DFT results

* Ca5 Ga6 O14 in No. 36, (010) slab, 2 O (out of CaO2) termination above O, a half-occupied layer of Ga, Ca (out of CaO2) and 2 O: DFT-r2SCAN surface energy per unit area 1.2 J/m2
* L10 NiCu, (101) slab, NiCu termination above NiCu: DFT-r2SCAN surface energy per unit area 1.8 J/m2
* Mn1 Nb2 Se4 in No. 12, (100) slab, a half-occupied layer of Mn termination above Se: DFT-r2SCAN surface energy per unit area 0.6 J/m2
* Ga2 La6 Ni1 in No. 189, (10-10) slab, a half-occupied layer of La2Ni termination above La: DFT-r2SCAN surface energy per unit area 0.9 J/m2
* Sr2Hf3O8 in C2/m, (110) surface, ending in O over O and Sr: DFT-r2SCAN surface energy per unit area 1.1 J/m2
* Ba1 P4 Te2 in No. 62, (001) slab, P termination above P and BaTe: r2SCAN+rVV10 surface energy per unit area 0.5 J/m2
* orthorhombic Sr2Ge in Pnma, (100) surface, ending in Sr over Sr and 2 Ge: DFT-r2SCAN surface energy per unit area 0.6 J/m2
* Heusler Cu2ZrIn, (111) slab, a half-occupied layer of In termination above Cu: DFT-r2SCAN surface energy per unit area 1.7 J/m2
* akimotoite (MgSiO3), (0001) slab, Mg termination above 3 O: DFT-r2SCAN surface energy per unit area 1.2 J/m2
* Ba4 O6 Zr1 in No. 167, (01-12) slab, a half-occupied layer of Ba termination above O: DFT-r2SCAN surface energy per unit area 0.8 J/m2
* Pd2 Ru1 Y3 in No. 123, (101) slab, YPd termination above YRu: DFT-r2SCAN surface energy per unit area 1.6 J/m2
* wurtzite-stannite Cu2HgGeS4, (010) slab, 2 S termination above 2 Cu: DFT-r2SCAN surface energy per unit area 0.2 J/m2
* C-type La2O3, (201) slab, O (out of 3 O) termination above La, La, 2 O, 2 O (out of 3 O) and O: DFT-r2SCAN surface energy per unit area 1.2 J/m2
* Bi4 F2 O1 Sr8 in No. 139, (101) slab, a half-occupied layer of SrO termination above Sr: r2SCAN+rVV10 surface energy per unit area 0.7 J/m2
* Cr2 Mn1 Se6 in No. 12, (20-1) slab, 3 Se termination above MnCr2: r2SCAN+rVV10 surface energy per unit area 0.2 J/m2
* Gd1 In1 Pt4 in No. 216, (110) slab, a half-occupied layer of Pt termination above GdPt2In: DFT-r2SCAN surface energy per unit area 1.4 J/m2